- TaRhCu2 (I-4m2), neutral Cu vacancy (site 1 of 2), 36-atom cell, from the pure elements: PBEsol defect formation enthalpy ΔHf 1.1 eV
- cubic Ti3AuN (Pm-3m, No. 221), neutral Au-site vacancy (VAu), 35-atom cell, from the pure elements: r2SCAN defect formation enthalpy ΔHf 4.5 eV
- orthorhombic V5Au (Cmmm, No. 65), neutral antisite vanadium on the Au sublattice, 24-atom cell, Au-rich: HSE06 (remark: doubtful: it includes the strain energy of another functional's geometry) defect formation enthalpy ΔHf 0.0 eV
- monoclinic Na4MgSi2Se6 (C2, No. 5), neutral Se-site vacancy (VSe) (site 1 of 3), 26-atom cell, from the pure elements: HSE06 (remark: doubtful: it includes the strain energy of another functional's geometry) defect formation enthalpy ΔHf 2.8 eV
- Pt4PdCu4 (I4/mmm), neutral Cu vacancy, 27-atom cell, from the pure elements: HSE06 (remark: doubtful: it includes the strain energy of another functional's geometry) defect formation enthalpy ΔHf 1.5 eV
- SrLaAg2Ge2 (P-3m1), neutral Ag vacancy, 24-atom cell, from the pure elements: HSE06 (remark: doubtful: it includes the strain energy of another functional's geometry) defect formation enthalpy ΔHf 1.2 eV
- monoclinic ZrAuGe2 (C2/m, No. 12), neutral antisite Au on the Ge sublattice (AuGe) (next to 4 Au and 4 Zr), 32-atom cell, from the pure elements: r2SCAN defect formation enthalpy ΔHf 0.3 eV
- orthorhombic Ru15Rh (Amm2, No. 38), neutral antisite Rh on the Ru sublattice (RhRu) (site 11 of 11), 48-atom cell, Ru-rich: PBEsol defect formation enthalpy ΔHf 0.1 eV
- monoclinic PbP2O6 (P21/c, No. 14), neutral H interstitial (H_i), 72-atom cell, from the pure elements: HSE06 defect formation enthalpy ΔHf 2.4 eV
- tetragonal Y5Pt2Ag (I4/mcm, No. 140), neutral Pt-site vacancy (VPt), 32-atom cell, from the pure elements: PBEsol (remark: doubtful: it relaxed to a cell whose proportions differ from the given one's by over 8%) defect formation enthalpy ΔHf 3.3 eV
- tetragonal MgYPt6 (P4/mmm, No. 123), neutral antisite Pt on the Mg sublattice (PtMg), 32-atom cell, from the pure elements: PET-OMat-S (machine-learned potential) defect formation enthalpy ΔHf 2.5 eV
- orthorhombic Pd14CuBi (Amm2, No. 38), neutral antisite Cu on the Pd sublattice (CuPd) (site 1 of 7), 32-atom cell, from the pure elements: r2SCAN+SOC defect formation enthalpy ΔHf -0.2 eV
- Au4In3Sn3Sb2 (Cm), neutral Sn-on-In antisite (site 3 of 3), 36-atom cell, from the pure elements: r2SCAN defect formation enthalpy ΔHf 0.4 eV
- tetragonal Au3Ag2 (P4/m, No. 83), neutral antisite Ag on the Au sublattice (AgAu) (next to 8 Ag and 4 Au), 30-atom cell, Au-rich: OFR2 (remark: doubtful: it includes the strain energy of another functional's geometry) defect formation enthalpy ΔHf 0.2 eV
- orthorhombic Pt2PdGe (Fmmm, No. 69), neutral Pt-site vacancy (VPt) (13-fold site), 32-atom cell, from the pure elements: optB88-vdW (remark: doubtful: it includes the strain energy of another functional's geometry) defect formation enthalpy ΔHf 0.3 eV
- triclinic ordered Hf0.5Zr0.5S1.25Te0.75 (P1, No. 1), neutral S-site vacancy (VS) (site 2 of 5), 24-atom cell, from the pure elements: r2SCAN+D3(BJ) defect formation enthalpy ΔHf 4.4 eV
- rhombohedral Sc3S2 (R-3m, No. 166), neutral Ar interstitial (Ar_i), 35-atom cell, Sc-rich: r2SCAN defect formation enthalpy ΔHf 3.9 eV
- hexagonal Mg14ZnGa (P-6m2, No. 187), neutral H interstitial (H_i), 48-atom cell, from the pure elements: PBEsol defect formation enthalpy ΔHf 0.1 eV
- trigonal ordered Hf0.8Zr0.2S1.8Se0.2 (P3m1, No. 156), neutral interstitial Hf (Hf_i), 60-atom cell, from the pure elements: rVV10 (remark: doubtful) defect formation enthalpy ΔHf -0.9 eV
- Ti2CF2 MXene, neutral C-site vacancy (VC), 35-atom cell, from the pure elements: HSE06+D3(BJ) (remark: doubtful: it includes the strain energy of another functional's geometry) defect formation enthalpy ΔHf 3.8 eV
- orthorhombic Ag9Cu (Pmmm, No. 47), neutral B interstitial (B_i), 40-atom cell, Cu-rich: PBEsol defect formation enthalpy ΔHf 1.5 eV
- tetragonal ordered Mg0.4Zn0.6Te (I-4m2, No. 119), neutral antisite Zn on the Mg sublattice (ZnMg), 30-atom cell, from the pure elements: HSE06 (remark: doubtful: it includes the strain energy of another functional's geometry) defect formation enthalpy ΔHf 0.8 eV
- Na2MnSiSe4 (P-4), neutral Mn-on-Na antisite (site 3 of 3), 32-atom cell, from the pure elements: r2SCAN defect formation enthalpy ΔHf 2.3 eV
- Mg3Ni2Ga (Fd-3m), neutral Mg-on-Ni antisite, 24-atom cell, from the pure elements: HSE06 (remark: doubtful: it includes the strain energy of another functional's geometry) defect formation enthalpy ΔHf 1.2 eV
- tetragonal Rh2CoAl3 (P4/mmm, No. 123), neutral Al-site vacancy (VAl) (14-fold site), 24-atom cell, from the pure elements: PBEsol defect formation enthalpy ΔHf 3.1 eV
- Co2AuS4 (I41/amd), neutral S vacancy, 28-atom cell, from the pure elements: r2SCAN defect formation enthalpy ΔHf 2.0 eV
- orthorhombic RbHg2InTe4 (I222, No. 23), neutral interstitial Rb (Rb_i), 32-atom cell, from the pure elements: LDA (remark: doubtful: it includes the strain energy of another functional's geometry) defect formation enthalpy ΔHf -1.3 eV
- monoclinic K2S2O5 (P21/m, No. 11), neutral K-site vacancy (VK) (site 2 of 2), 36-atom cell, from the pure elements: PBEsol defect formation enthalpy ΔHf 4.0 eV
- orthorhombic TiAu2Zn2 (Cmcm, No. 63), neutral Zn-site vacancy (VZn) (14-fold site), 30-atom cell, from the pure elements: MACE-MPA-0 (machine-learned potential) (remark: doubtful: it relaxed to a cell whose proportions differ from the given one's by over 8%) defect formation enthalpy ΔHf 0.8 eV
- MgAg2Cu (I-4m2), neutral H interstitial, 36-atom cell, from the pure elements: OFR2 (remark: doubtful: it includes the strain energy of another functional's geometry) defect formation enthalpy ΔHf 0.4 eV
- K4CdCl6 (R-3c), neutral Cd interstitial, 44-atom cell, from the pure elements: r2SCAN+rVV10 defect formation enthalpy ΔHf 2.3 eV
- trigonal Zr6CoSi2 (P31m, No. 157), neutral O interstitial (O_i), 27-atom cell, from the pure elements: HSE06 (remark: doubtful: it includes the strain energy of another functional's geometry) defect formation enthalpy ΔHf -4.2 eV